Compound & Symmetry & System & Method & Remark & Result \\
\hline
CaMo₂Ge₂C & P4/mmm & nitrogen-for-carbon substitution (NC), 1 in 4 & BEEF-vdW & - & density of states within about 0.4 eV of the Fermi level 0.517 states/eV per atom \\
Co3Cu5 & P2/m & - & DFT (r2SCAN) & doubtful: it includes the strain energy of another functional's geometry & formation energy 0.1 eV per atom \\
SrFe₂P₄ & I4/mmm & neutral phosphorus on the iron site (PFe), 28-atom cell & HSE03 & - & density of states within about 0.4 eV of the Fermi level 0.370 states/eV per atom \\
WRu₅Al₄ & P4/mmm & neutral ruthenium on the tungsten site (RuW), 40-atom cell & DFT (r2SCAN) & - & density of states within about 0.4 eV of the Fermi level 0.658 states/eV per atom \\
Ga₂Te₅ & I4/m & niobium-for-gallium substitution (NbGa), 6.25% Nb & DFT (r2SCAN) & - & net spin moment of the cell 2 μB; largest spin moment on one atom 1.440 μB \\
La₂PdSi₃ & P6/mmm & neutral palladium on the lanthanum site (PdLa) (next to 12 Si), 24-atom cell & DFT (PBEsol) & - & density of states within about 0.4 eV of the Fermi level 0.479 states/eV per atom \\
H₃SBr & R3m & - & PBEsol+D3 & doubtful: it relaxed to a cell whose proportions differ from the given one's by over 8% & elastic constant C44 13.46 GPa; Poisson's ratio (Hill average) 0.310 \\
Ga₅Al₂As₇ & Imm2 & neutral arsenic on the gallium site (AsGa) (site 3 of 3), 28-atom cell, from the pure elements & DFT-LDA & doubtful: it includes the strain energy of another functional's geometry & formation energy 1.9 eV \\
alpha-NaVO₃ & - & (110) face, 13.8 Å film & DFT (PBEsol) & - & ionization energy 6.9 eV \\
La2MnZnN & P4/mmm & neutral La vacancy, 30-atom cell & DFT (PBEsol) & - & density of states within about 0.4 eV of the Fermi level 0.726 states/eV per atom; net spin moment of the cell 0.000 μB; largest spin moment on one atom 2.356 μB \\
Co₂Zn₂SnGe & Amm2 & - & DFT (r2SCAN) & - & volume 16 Å³ per atom \\
MnIr₄Ga₃ & I4/mmm & cobalt-for-manganese substitution (CoMn), 1 in 4 & DFT (PBEsol) & - & substitution energy 0.9 eV \\
In₂Al₃As₂Sb₃ & Cm & selenium-for-arsenic substitution (SeAs) (next to 1 Al and 3 In), 1 in 6 & hybrid DFT (HSE06) & doubtful: it includes the strain energy of another functional's geometry & substitution energy 0.4 eV \\
stannite Cu₂CdGeSe₄ & I4̄2m & palladium-for-germanium substitution (PdGe), 1 in 5 & r2SCAN+D3(BJ)-ATM & - & substitution energy 1.3 eV \\
Bi₅SbS₃Te₆ & Cm & 2D slab, 1 layer & r2SCAN+D3(BJ) & - & mean distance to the nearest neighbour 2.931 Å; height between the outermost atoms 7.659 Å; lattice constant a 4.233 Å; lattice constant b 22.01 Å \\
Sc₂Co₃Ga & P6₃/mmc & (101̄0) face, 8.6 Å film & hybrid DFT (HSE06) & - & magnetic moment 0.7 μB per atom \\